amorphous InGaZnO4 (cooled at 3 K/ps), O atom (bonded to 2 In and 1 Ga; 3.69 Å from the defect) at an O vacancy holding one H (charge +1; as H on metal; the missing O was bonded to 1 Ga and 3 Zn; nearest metals Ga at 1.8 Å, Zn at 1.9 Å, Zn at 2.9 Å, Zn at 3.1 Å and Ga at 3.3 Å)
functional: r²SCAN
remark: such values missed their lab check; a learned potential made the glass; includes a lasting rearrangement of the glass
nuclear quadrupole coupling constant C_Q of ¹⁷O: 5.52 MHz
quadrupole asymmetry parameter η: 0.29